First-principles data

Zn substituting for Cu at the Σ5 (310)[001] symmetric tilt grain boundary in fcc Cu, one Zn atom per 0.20 nm² of boundary, pulled along its normal at 0 K with the lateral lattice held, 40-site bicrystal 3.6 Å across at its narrowest with boundaries 12 Å apart, strain counted from the clean bicrystal's length, tension positive by RPBE => σn at ε = 15.75% 12.9 GPa